Simulation summary

Within PET-OMAD-S+D3(BJ) (machine-learned potential), ScAl5N6 (R32) is found to have a ΔHf of -1.5 eV atom⁻¹. Within SevenNet-0 (machine-learned potential), Pb2TiZrO6 (P4/mmm) is found to have a ΔHf of -2.4 eV atom⁻¹. ζ′-Au5Sn was studied in PET-OMat-S (machine-learned potential), where its ΔHf equals -0.1 eV atom⁻¹. As measured, Au5Sn (R32) has a formation enthalpy of -34.8 kJ/mol (ζ′, hcp). Within PBEsol, orthorhombic PtSi4Ti3 (Amm2, #38) is found to have a ΔHf of -0.6 eV atom⁻¹. Within LDA, HfCoIrSi2 (Cmme) (remark: doubtful: it includes the strain energy of another functional's geometry) is found to have a ΔHf of -0.9 eV atom⁻¹. Within PBE, V4CP2 (P-62m) is found to have a ΔHf of -0.8 eV atom⁻¹. Within PBE, trigonal AuGe2SbTe5 (P3m1, #156) (remark: doubtful: it includes the strain energy of another functional's geometry) is found to have a ΔHf of 0.0 eV atom⁻¹. orthorhombic Mo3S8W (Pmm2, #25) was studied in PET-OMat-S (machine-learned potential) (remark: doubtful: it includes the strain energy of another functional's geometry), where its ΔHf equals -0.8 eV atom⁻¹. Within PBEsol, orthorhombic Au3Cu4NiSn4 (Amm2, #38) is found to have a ΔHf of -0.1 eV atom⁻¹. CdZn3O4 (P1) (P1 order with 42% unlike pairs) was studied in WC, where its ΔHf equals -1.4 eV atom⁻¹. A sheet of TiSe2 was studied in SevenNet-0 (machine-learned potential), where its ΔHf equals -1.1 eV atom⁻¹. cubic NiW3 (Pm-3m, #221) was studied in PBEsol, where its ΔHf equals 0.2 eV atom⁻¹.